DFT results

formula & space group & system & method & result \\
\hline
Fe6AlGe & P-6m2, #187 & manganese substitutional on iron (Mn_Fe) (site 1 of 2), 1 out of 18 & PBEsol & density of states within about 0.4 eV of the Fermi level 0.888 states/eV per atom; spin polarisation near the Fermi level -9.37 %; net spin moment of the cell 36.15 μB; largest spin moment on one atom 2.149 μB \\
Zr3Pt3Zn2Ga & Amm2, #38 & - & SG4 & density of states within about 0.4 eV of the Fermi level 0.571 states/eV per atom \\
HfCrAl4 & Pmma, #51 & neutral vacant chromium site (Va_Cr), cell size N_atoms = 24 & PBEsol & density of states within about 0.4 eV of the Fermi level 0.587 states/eV per atom; spin polarisation near the Fermi level -2.62 %; net spin moment of the cell 2.057 μB; largest spin moment on one atom 1.012 μB \\
Ru & R-3m & neutral Ru vacancy (site 1 of 2), 36-atom cell & r2SCAN & density of states within about 0.4 eV of the Fermi level 0.860 states/eV per atom \\